Computed values

a (001)-oriented Sc₂Rh₃Bi surface (P4/mmm) was studied in r2SCAN+rVV10, where its electron work function equals 4.08 eV.